Calculated properties

Compound & Space group & System & Functional & Remark & Result \\
\hline
CaF2-type CoSi$_{2}$ & - & - & PW91 & - & mean density of states in a window of roughly ±0.2 eV centred on E$_{F}$ 0.339 states/eV per atom; average Fermi velocity 7.540 10⁵ m/s \\
Mg2SnSiN4 & I-4 & neutral Mg vacancy (site 1 of 2), 32-atom cell & PBE & - & total spin magnetic moment of the cell 2 Bohr magnetons; highest spin moment of any atom 0.330 Bohr magnetons \\
TaAl & R$\bar{3}$m & - & r2SCAN & - & mean density of states in a window of roughly ±0.2 eV centred on E$_{F}$ 0.571 states/eV per atom; average Fermi velocity 4.991 10⁵ m/s \\
L12 Ni$_{3}$Pd & - & neutral palladium on the nickel site, 32-atom simulation cell & PBE & - & mean outward displacement of first-shell atoms from the defect site 0.043 Å; maximum host-atom displacement Δr$_{max}$ 0.057 Å \\
InAs & - & (110) thin film, film thickness ~13 Å & PBE0@PBE & - & electron affinity (EA) 4.07 eV \\
tetragonal rutile VO$_{2}$ & - & (100)-oriented surface, 4.6 Å thick layer & PBE & - & avg. NN distance r$_{NN}$ 1.803 Å; slab thickness between the outermost nuclei 4.198 Å; shortest interatomic distance d$_{min}$ 1.798 Å \\
Cd2PI & P3m1 & neutral P vacancy, 36-atom cell, from the pure elements & MACE-MPA-0 (machine-learned potential) & - & defect formation enthalpy ΔH$_{f}$ 0.11 eV \\
TaAg$_{3}$ & Pm$\bar{3}$m & (111)-oriented surface, 4.8 Å thick layer & WC & doubtful: it includes the strain energy of another functional's geometry & surface formation energy 1.09 J m-2 \\
Ga$_{5}$Al$_{2}$Sb$_{7}$ & Imm2 & neutral aluminum monovacancy, 28-atom simulation cell & optB88-vdW & doubtful & total spin magnetic moment of the cell 0.001 Bohr magnetons; highest spin moment of any atom 0.000 Bohr magnetons \\
BPS$_{2}$O$_{2}$ & C2 & - & HSE06@PBE & - & calculated energy gap 3.88 eV \\
SnSi$_{3}$Ge$_{4}$ & Amm2 & antimony dopant on a germanium site (next to 2 Si and 2 Sn), doped with 6.25% antimony and biaxially strained by +2.4% in the (001) plane & PBEsol & - & a-axis length 4.105 Å; cell length b 8.238 Å; c-axis length 11.20 Å; avg. dopant–NN distance (4 neighbors) 2.667 Å; atomic volume change ΔΩ/Ω$_{0}$ 0.648 % \\
NaSn5 & P-421m & - & r2SCAN & doubtful & mean density of states in a window of roughly ±0.4 eV centred on E$_{F}$ 0.216 states/eV per atom \\